First-principles data

## bare molybdenum(110) versus amorphous SiO$_{2}$, OH coverage 4.1 nm⁻², initial uptake of Mo(CO)6 after the inhibitor bis(dimethylamino)dimethylsilane (100 Pa; a full layer wherever it stays), partial pressure of the precursor: 10 Pa
transition-state theory on rev-vdW-DF2//r2SCAN+rVV10 (no better than guessing on published processes) results
remark: this method missed its lab check on sticking probabilities; first steps on ideal surfaces, not a film's selectivity; one patch of a glass that a learned potential made; the slab has a lower form; this approach missed its lab check on selectivity; uptake on Mo(110) is rough; uptake on SiO2 may be too high
log10 of the uptake rate on Mo(110) over that on SiO2 (150 °C): 6.2
log10 of the uptake rate on Mo(110) over that on SiO2 (250 °C): 4.7